First-principles data

## MoIr3 in P63/mmc, -1.5% biaxial strain in the (0001) plane
DFT-PBEsol results
remark: doubtful: the average over energy may be far from the value at the Fermi level itself, and can even change the other way
average DOS within approximately ±0.2 eV of the Fermi level: 0.568 states/eV per atom

## Pb4Cd2TeSSe4 in C2, +0.8% biaxial strain in the (100) plane
hybrid DFT (HSE06) results
lattice parameter a: 7.436 Å
unit-cell edge length b: 12.89 Å
c: 7.513 Å
mass per unit volume: 7.546 g/cc
nearest-neighbor distance averaged over all atoms: 2.869 Å
smallest first-neighbour distance of selenium: 2.756 Å

## PbCoZrLi in P4₂/mmc, tetragonal
r2SCAN+rVV10 results
average DOS within approximately ±0.4 eV of the Fermi level: 0.321 states/eV per atom
near-EF spin polarization: -23.02 %
highest spin magnetic moment among all atomic sites: 1.171 μ_B
energy relative to the F-43m ordering: 156.2 meV per atom

## CoFeHfSi in P4₂22, tetragonal
PET-OMat-S (machine-learned potential) results
elastic constant C44: 78.64 GPa
νH: 0.391

## Cd2Hg3S5 in R3m, -1.2% uniaxial strain along [1-100]
DFT (r2SCAN) results
mean atomic volume: 25.8 Å³ per atom

## CH₂ClI in Pna2₁, orthorhombic, (001) biaxial strain, ε = +0.5%
HSE06+D3(BJ) results
theoretical lowest direct band-gap energy E_dir: 4.721 eV
hole eff. mass (directional harmonic avg.): 2.622 mₑ

## ZnGaRu₄Sc₂ in P4/mmm, tetragonal
DFT-PBEsol results
formation energy from the elements: -0.27 eV per atom

## Co₂Mg in Fd-3m, cubic, moments aligned ↑↑↓↓
DFT (LDA) results
average DOS within approximately ±0.2 eV of the Fermi level: 1.809 states/eV per atom
highest spin magnetic moment among all atomic sites: 0.399 μ_B
energy relative to the state initialized with parallel spins: 69.44 meV per Co atom